Simulation summary

Task: estimate the one-shot HSE06 on r2SCAN+rVV10 orbitals and geometries result for a free-standing (100) film of 6 cation layers cut from polar orthorhombic (Pca21) Hf0.5Zr0.5O2 (polar axis c, Hf and Zr in alternate planes, 1×2 cell, bare, doped with 1 Ce for Hf per 51 Å² cell, dopants in the outermost cation layer at the face with the lower vacuum level before doping) (remark: not checked against measurements; the doped film is only metastable; includes a lasting rearrangement of the host).
Answer: Ce incorporation energy per Ce (fluorite CeO2 in, monoclinic HfO2 out) -0.390 eV per Ce

Q: What does r2SCAN+rVV10 give for the ligand transfer F* + SiHCl3 → Cl* + SiHFCl2, which hands Cl to a top Li atom (originally bonded to 5 F) on LiF(100) (1.18 nm² cell) (remark: not checked against measurements)?
A: The adsorption energy before reaction (negative if bound) is -0.38 eV, the E_rxn, isolated reactants to isolated products is -0.22 eV, the energy of reaction from the isolated reactants to the adsorbed products, without desorption is -0.66 eV and the desorption energy (E_des) of the gas-phase product is 0.44 eV.

Q: What does RPBE//rev-vdW-DF2 give for Ru(EtCp)(dmpd) adsorbed on Ru(10-15) precovered with 5.9 NH per nm² (1.69 nm² cell, dmpd: 2,4-dimethylpentadienyl) (remark: the search may have missed a lower arrangement of the layer; a rough estimate, and no saddle; the path's top lies elsewhere)?
A: The barrier to passage of the molecule through the surface layer, measured from the gas phase is 3.64 eV.

Q: What does r2SCAN give for an In atom (bonded to 5 O at 2.08 to 2.19 Å) in amorphous In-Ga oxide (In:Ga = 1:2) (defect-free, quenched sample 3) (remark: such values missed their lab check, which had only other elements; a learned potential made the glass)?
A: The ¹¹⁵In NMR quadrupolar coupling parameter C_Q is 208 MHz and the EFG asymmetry parameter η is 0.47.

Q: What does transition-state theory on r2SCAN+rVV10 give for the reaction Al-O + H2 → Al-H + H-O of one molecule with one Al-O bond in glassy Al3O3N (one typical site, r(Al–O) = 1.76 Å, CN of attacked Al = 2 O + 2 N, CN of leaving O = 3 Al, θ(Al–O–Al) = 93°, 137° from the reacting bond) (remark: not checked against measurements; a learned potential made the glass; other bonds change too; may be several orders of magnitude too high; the search is unsure in glasses with a metal; the attacked bond doesn't fully break; no tunnelling or back reaction)?
A: The log₁₀ of the elementary-step rate constant in s⁻¹ once the molecule has reached the bond, at 25 °C is -15.7 and the log10 of the number of reactions per bond per second at 25 °C when equilibrated with the gas at 1 bar is -34.2.

Task: estimate the HSE06 ΔSCF on r2SCAN+rVV10 geometries result for an N atom (in C4H12N2Sn; bonded to 2 C and Sn) of reacted Sn(NMe2)4 (split into C4H12N2Sn (on Al and N), C2H6N (on Al and N) and C2H6N (on Al)) on pristine AlN(10-10) (θ = 0.59 nm⁻²) (remark: its lab check passed, but had no case like this; other products may be lower).
Answer: N 1s core-level binding energy (CLBE, from the surface's pre-adsorption vacuum level, aligned to one measured peak) 402.01 eV and N 1s BE shift from the substrate signal 0.89 eV

Q: What does RPBE-D3//r2SCAN+rVV10 give for aniline adsorbed on GaN(0001), with three F for every four top Ga atoms (adsorbed as the whole molecule, 0.95 per square nanometre) (remark: not checked against measurements; the slab has an unscreened polarization field; a bond of the surface opens)?
A: The binding energy to the surface (negative if bound) is -2.85 eV.

Q: What does binary-encounter-Bethe (BEB) theory on G0W0 levels//ωB97X-D3(BJ) give for gaseous Mg(SiH3)2 (name: bis(silyl)magnesium) (remark: not checked against measurements)?
A: The ionization rate constant Kiz for Maxwellian electrons at Te = 2 eV is 7.8e-16 m³/s, the ionization rate constant Kiz for Maxwellian electrons at Te = 3 eV is 5.3e-15 m³/s, the ionization rate constant Kiz for Maxwellian electrons at Te = 5 eV is 2.9e-14 m³/s and the ionization rate constant Kiz for Maxwellian electrons at Te = 10 eV is 1.3e-13 m³/s.

Q: What does HSE06 give for the Ge-Cl pair (Ge(Al)–Cl(O)) in alpha-Al2O3 (minimum-energy configuration at every charge state) (remark: the supercell may bias an open shell's anisotropy; not checked against measurements)?
A: The formation energy relative to the unstrained crystal at -1.5% hydrostatic volume strain, charge -1, Fermi energy at the valence band edge is 615 meV, the formation energy relative to the unstrained crystal at +1.5% hydrostatic volume strain, charge -1, Fermi energy at the valence band edge is -607 meV, the formation energy at -2% (001) biaxial strain relative to the unstrained crystal, charge state -1, Fermi level at the valence band maximum is 1417 meV, the formation energy at +2% (001) biaxial strain relative to the unstrained crystal, charge state -1, Fermi level at the valence band maximum is -1618 meV, the strain-induced shift in formation energy for the lowest-energy defect orientation, uniaxial stress along [100], -1% strain, q = -1, EF = E_VBM is 204 meV and the strain-induced shift in formation energy for the lowest-energy defect orientation, uniaxial stress along [100], +1% strain, q = -1, EF = E_VBM is -324 meV.

Task: estimate the PBE0-D3(BJ)//ωB97X-D3(BJ) result for the gas-phase dissociative electron attachment e⁻ + As(NEtMe)2(OH) → As(NEtMe)2⁻ + OH (remark: not checked against measurements).
Answer: thermochemical reaction threshold ΔE(0 K) 2.75 eV

Task: estimate the PBEsol on HSE06 geometries result for the H-As pair (H(i)–As(Ga)) in zinc-blende GaAs (charge 0, spin 1/2, about C3v symmetry, nucleus: Ga with 4 As at 2.45 to 2.46 Å, 6.05 Å from the atom with the most spin, mean of 6 alike) (remark: this charge is never the stable one; the isotropic part lacks core polarization).
Answer: A_iso(⁶⁹Ga) 46.4 MHz and ⁶⁹Ga anisotropic hyperfine parameter b (A∥ = a + 2b) 1.27 MHz

Q: What does r2SCAN on HSE06 geometries give for the O-W pair (O(i)–W(Hf)) in baddeleyite-type HfO2 (charge +1, spin 1/2, about C1 symmetry, nucleus: O with 3 Hf at 2.05 to 2.11 Å, 4.35 Å from the atom with the most spin) (remark: this charge is never the stable one)?
A: The N↑ − N↓ in the atom's Voronoi cell is 0.020 electrons.

Task: estimate the B3LYP-D4/C-PCM result for transition state 3 for the F⁻-mediated scission of the Si–O bond in Si(OSiH3)F2–OSiH3 (model cluster for SiO2) in water (6 further explicit waters, etchant at 1 mol/L, associative path; at this point: 2 H transfers).
Answer: silicon–oxygen separation along the bond to the leaving group 1.791 Å and magnitude of the unstable-mode frequency 638 cm-1

Q: What does DD-RSH-CAM give for Se-site N (N(Se)) in ordered GeSe0.25S0.75 in P-1, triclinic (ordered phase of the alloy) (remark: this charge state isn't settled)?
A: The shortest N–Ge separation, defect charge +1 is 1.88 Å, the displacement of N from the lattice site in charge state +1 is 0.74 Å, the shortest N–Ge separation, defect charge -1 is 1.91 Å and the displacement of N from the lattice site in charge state -1 is 0.51 Å.

Task: estimate the rev-vdW-DF2 result for SiH2Cl2 on unpassivated, bare Nb(110) (coverage 0.81 per nm², reacted: split into SiH (on Nb), H (on Nb) and 2 × Cl (on Nb), 1 Si-H and 2 Si-Cl bonds opened) (remark: the same calculation in r2SCAN+rVV10 missed its lab check; other products may be lower).
Answer: ΔE_ads, reactive, from the gas phase (exothermic < 0) -5.46 eV

Q: What does G0W0@ωB97X-D3(BJ)//ωB97X-D3(BJ) give for gaseous Cu(nacnac)(PH3) (name: (N,N'-dimethyl-2,4-pentanediiminato)(phosphine)copper) (remark: not checked against measurements)?
A: The ionization energy of occupied level 7, counted from the highest, degenerate levels grouped is 9.8 eV, the ionization energy of occupied level 8, counted from the highest, degenerate levels grouped is 10.3 eV, the ionization energy of occupied level 9, counted from the highest, degenerate levels grouped is 10.6 eV, the ionization energy of occupied level 10, counted from the highest, degenerate levels grouped is 11.0 eV, the ionization energy of occupied level 11, counted from the highest, degenerate levels grouped is 12.2 eV and the ionization energy of occupied level 12, counted from the highest, degenerate levels grouped is 12.3 eV.

Q: What does DD-r2SCAN give for the Ge-C pair (Ge(Si)–C(Si)) in α-quartz SiO2 (M_tot = 1 μ_B at q = +1, M_tot = 0 μ_B at q = 0) (remark: one vibration describes it poorly; the carrier changes its orbital on the way; such barriers missed their lab check, and real ones can be far lower)?
A: The activation barrier for capture of a hole at charge 0, Marcus model is 0.00 eV.

Q: What does DD-PBE0 on HSE06 geometries give for N on O's site next to N on O's site in anatase TiO2 in I41/amd (charge +1, spin 1/2, about Cs symmetry, nucleus: Ti with 4 O at 1.88 to 1.93 Å and 2 N at 1.93 to 2.09 Å, 2.09 Å from the atom with the most spin) (remark: hardly checked against measurements for such a metal; this charge is never the stable one; the orbital term is left out, and may be large)?
A: The axial component of the ⁴⁷Ti hyperfine tensor, (A∥ − a_iso)/2 is 0.92 MHz.

Q: What does BEEF-vdW + harmonic transition-state theory on rescaled rev-vdW-DF2 geometries and vibrations give for C out-diffusion at the Mo(111) surface (1.9 C atoms/nm², from the lowest-energy site at a depth of 2.15–4.3 Å to the lowest-energy site within 2.15 Å below the surface) (remark: the same calculation in rev-vdW-DF2 missed its lab check)?
A: The log₁₀[k(200 °C)/s⁻¹] is -3.7, the log₁₀[k(300 °C)/s⁻¹] is -0.8 and the log₁₀[k(400 °C)/s⁻¹] is 1.3.

Q: What does LAK on r2SCAN geometries give for ZnTe:Li (F-43m, N_Li = 2.8×10²⁰ cm⁻³, 1.56% of Zn sites) (periodically repeated neutral impurity, at the pure host's r2SCAN+rVV10 lattice constants, SOC not included) (remark: not checked against measurements)?
A: The band velocity at EF normalised to the undoped value after correction for band folding by the dopant array is 0.97, the band-unfolding weight on the Fermi surface is 97 %, the Li character of the band at the Fermi surface is 0.3 % and the fraction of the band on the replaced host atom prior to doping, at the Fermi surface is 0.3 %.

Task: estimate the PBEsol on HSE06 geometries result for Mg on Hf's site next to W on Hf's site in HfZrO4 in Pc (polar orthorhombic phase, Hf and Zr in alternate (001) planes, charge -1, spin 1/2, about C1 symmetry, nucleus: O with 1 W at 2.06 Å, 2 Zr at 2.17 to 2.30 Å and 1 Hf at 2.29 Å, 2.06 Å from the atom with the most spin).
Answer: a_iso(¹⁷O) 1.27 MHz, axial component of the ¹⁷O hyperfine tensor, (A∥ − A_iso)/2 -4.63 MHz, CQ(¹⁷O) -1.89 MHz and N↑ − N↓ in the atom's Voronoi cell 0.042 electrons

Task: estimate the r2SCAN on r2SCAN+rVV10 geometries result for a C atom (in C6H18N3Ti; bonded to 3 H and N; C-N 1.44 Å; one of 5 alike) of the adsorbed product of the step Ti(NMe2)4 → Ti(NMe2)3* + NMe2* on bare Si(100), with buckled dimers (p(2×2)) (coverage 0.85 per nm²) (remark: the product may have lower forms).
Answer: initial-state Bader charge of C (no core hole) 0.37 e, Bader charge of C with the core hole (hole charge included) -0.76 e, change in adsorbate Bader electron population from the ground state to the core-hole state (overestimates electron transfer) 0.24 and peak-to-peak variation of the initial-state carbon 1s shift among like atoms 0.18 eV

Q: What does r2SCAN+rVV10 on rescaled r2SCAN geometries give for C bound to a monovacancy in Os in P6_3/mmc, hexagonal (relative to the vacancy-free host, C adjacent to 5 Os, CH4 as C source and H2 as by-product) (remark: not checked against measurements)?
A: The solution energy E_sol excluding zero-point energy is 6.05 eV and the dissolution energy with r2SCAN zero-point correction is 5.49 eV.

Task: estimate the r2SCAN + T-matrix and Boltzmann transport result for the Ni interstitial (Ni(i)) in monoclinic Ga2O3 (charge state +2, 2 unpaired electrons, free-carrier scattering neglected, defect concentration 1 × 10²⁰ cm⁻³) (remark: this method missed its lab check on dopants that give free carriers; the defect's scattering is probably a little low; leaves out scattering by the defect's spin or reorientation; the longest shear waves are probably too slow).
Answer: mean phonon scattering rate at 1 THz due solely to defect-induced IFC changes 0.79 ns⁻¹